Calculated properties

1. Y<sub>6</sub>RuO<sub>12</sub> (R-3), neutral H<sub>i</sub>, 38-atom cell, from the pure elements: r2SCAN E<sub>form</sub> -1.62 eV
2. ZnSiO3 (Ibam): DD-RSH-CAM calculated largest spacing between adjacent energy levels near the Fermi level 8.312 eV, calculated HOMO-LUMO gap 8.312 eV